First-principles data

Within hybrid DFT (HSE06), BaNiO2 in P3121 (spins up-up-down) is found to have a theoretical bandgap energy of 2.47 eV.
YAuOS in Cmme (fixed LaAuOS cell) was studied in evGW0@PBEsol, where its theoretical bandgap energy equals 1.00 eV.
Within hybrid DFT (HSE06), LaZrP2 (lanthanum zirconium phosphide) in R-3m is found to have a theoretical bandgap energy of 0.00 eV.
AsN9 in R-3 was studied in HSE06+D3, where its theoretical bandgap energy equals 4.51 eV.
Within DFT-PBEsol, Pt2Co3Ni2Al7 in P2/m (+3% shear strain between [010] and [100]) is found to have a theoretical bandgap energy of 0.00 eV.
titanium tritelluride in P4/mmm (fixed SnTe3 cell) was studied in revTPSS, where its theoretical bandgap energy equals 0.00 eV.
Within r²SCAN+D3(BJ), HfGeSn2Se8 in P-1 is found to have a theoretical bandgap energy of 0.00 eV.
Within DFT (r2SCAN), In2Ga5P5Sb2 in R3m is found to have a theoretical bandgap energy of 0.00 eV.
Within hybrid DFT (HSE06), Cr3Au7 in C2/m (remark: not the ground state) is found to have a theoretical bandgap energy of 0.00 eV.
CsGeSbCl6 in P312 (fixed CsGeSbBr6 cell) was studied in GW (G0W0@r²SCAN), where its theoretical bandgap energy equals 4.75 eV.
Within HSE12s, Na3LiSe4 (sodium lithium selenide) in Amm2 is found to have a theoretical bandgap energy of 2.33 eV.
LaHgSbS in R-3m was studied in vdW-DF-cx, where its theoretical bandgap energy equals 0.00 eV.